Computed values

compound; symmetry; system; theory; remark; result
β-Si₃N₄(0001) surface with 6.0 NH₂/nm² and 6.0 NH/nm²; -; "reaction N-AlMeCl* + NH3 → N-AlCl(NH2)* + CH4 (co-reactant's ligand exchange; following N-H* + AlMe2Cl → N-AlMeCl* + CH4; the grafted Al is bonded to one N and two NH2 of the surface), surface cell area 1.50 nm²"; ωB97M-V//r2SCAN+rVV10 with a CCSD(T) cluster correction; not checked against measurements; "adsorption energy before reaction (negative if bound) -0.39 eV; reaction energy (from the separated reactants to the separated products) -0.97 eV; reaction energy (from the separated reactants to the adsorbed products, before desorption) -1.15 eV; desorption energy of the gaseous product 0.18 eV"
gaseous AlMe2(vinyl); -; name: dimethyl(vinyl)aluminium; ωB97X-D3(BJ); -; zero-point energy 3.082 eV
hydroxylated β-Ga2O3(010), with 5.8 terminal OH and 5.8 bridging OH per nm²; -; reaction O-H* + ZnMe2 → O-ZnMe* + CH4 (first ligand exchange), 1.37 nm² cell; transition-state theory on r2SCAN+rVV10; this method missed its lab check on barriers; "log10 of the rate constant of crossing the barrier in s⁻¹ (from the adsorbed state, 100 °C) 9.9; log10 of the rate constant of crossing the barrier in s⁻¹ (from the adsorbed state, 200 °C) 10.6; log10 of the rate constant of crossing the barrier in s⁻¹ (from the adsorbed state, 300 °C) 11.0; log10 of the rate constant of crossing the barrier in s⁻¹ (from the adsorbed state, 400 °C) 11.3"
zinc-blende InAs; F-43m; Er on In's site, neutral, 1e20 defects/cm³; HSE06 (partly with r2SCAN force constants) + T-matrix and Boltzmann transport; the same calculation in r2SCAN missed its lab check; "lattice thermal conductivity at 300 K (free paths limited by boundaries to 20 nm) 2.87 W/(m K); lattice thermal conductivity at 300 K (free paths limited by boundaries to 100 nm) 5.56 W/(m K); lattice thermal conductivity at 300 K (free paths limited by boundaries to 1000 nm) 9.77 W/(m K)"